DFT results

formula, symmetry, method, remark, result
C5H6CoO4, P2/c, r2SCAN+rVV10, -, m_e* (DOS) 22 mₑ; effective conduction band density of states (300 K) 2.5e+21 cm^-3; energy of the next same-spin conduction band above the lowest conduction band 0.00 eV; effective hole mass for density of states calculations 31 mₑ; effective valence band density of states (300 K) 4.3e+21 cm^-3; splitting between the top valence band and the next same-spin band 0.00 eV
As4 Ba4 Si1, P4̄3n, r2SCAN+rVV10, -, energy separation ΔE to the next valence band 0.00 eV
Ba2 Pd4 Sn3, Cmce, r2SCAN meta-GGA, -, shortest Pd–Sn bond length 2.75 angstrom; shortest Ba–Pd bond length 3.03 angstrom
Er1 Rb1 Te3 Zn1, Cmcm, r2SCAN+rVV10, -, ΔH_f -1.27 eV atom⁻¹
Mg3 Sc4 Zr1, P4/mmm, r2SCAN meta-GGA, -, colour parameter L* 78; CIELAB a* 1; color parameter b* 2; C* 2
Al1 Au1 Te2, Pccm, r2SCAN+rVV10, -, number of 5d electrons per gold atom in filled states 9.8; barycentre of the filled part of the Au 5d band referenced to the valence band edge E_v -3.11 eV; number of 3p electrons per aluminum atom in filled states 1.8; number of 5s electrons per tellurium atom in filled states 1.7; barycentre of the filled part of the Te 5s band referenced to the valence band edge E_v -11.07 eV; number of 5p electrons per tellurium atom in filled states 4.4
NaPbP3O9, P-1, r2SCAN meta-GGA, -, calculated minimum direct band gap 5.37 eV; calculated band gap including spin-orbit coupling 4.76 eV
Ni10 Sc1 Y1, Pmmm, r2SCAN meta-GGA, "metallic, and in good metals electrons carry most of the heat", "Pugh's ratio B/G 2.09; longitudinal speed of sound 6.00 km s⁻¹; speed of sound (transverse waves) 3.25 km s⁻¹; mean sound velocity v_m 3.62 km s⁻¹; Debye characteristic temperature 460 K; κ_L,min 1.3 W/mK"
Ga2 La1 Pt3, P6/mmm, r2SCAN meta-GGA, -, electronic density of states at the Fermi level N(E_F) 0.31 per eV per atom
Ag1 Pt1 Te4, P2/m, r2SCAN+rVV10, -, colour parameter L* 86; CIELAB a* -1; color parameter b* 1; C* 1
La2Ir4InAs3, P-4m2, r2SCAN meta-GGA, -, K_0 154 GPa
Mn1 O6 Pt1 Sb1, C2/c, r2SCAN+U, -, "normalized volume derivative of the magnetic moment, (V/M)(dM/dV) 0.66; bulk modulus (K) 143 GPa"
Ag1 Cd1 Cl6 In1, P3̄1c, r2SCAN+rVV10, -, shortest In–Cl bond length 2.53 angstrom; shortest Cd–Cl bond length 2.62 angstrom; shortest Ag–Cl bond length 2.74 angstrom
B10 H10 Li2, P6₄22, r2SCAN meta-GGA, -, modulus of rigidity (G) 8.6 GPa; Young's modulus of elasticity 22.3 GPa; Poisson ratio 0.30; density ρ 1.05 g/cc; bulk modulus (K) 17.8 GPa; universal anisotropy index (5G_V/G_R + K_V/K_R − 6) 0.60
Ga1 Pt2 Sc1, P6₃/mmc, r2SCAN meta-GGA, -, small-sphere absorption in water over the 400–700 nm range 16 μm²/μm³; small-sphere absorption in water over the 700–1350 nm range 6.8 μm²/μm³
Lu2 O2 Po1, I4/mmm, r2SCAN shifted to the HSE06 gap, -, "RI at 589 nm (polarization ⊥ c) 3.49; n (E ∥ c, λ = 589 nm) 2.63"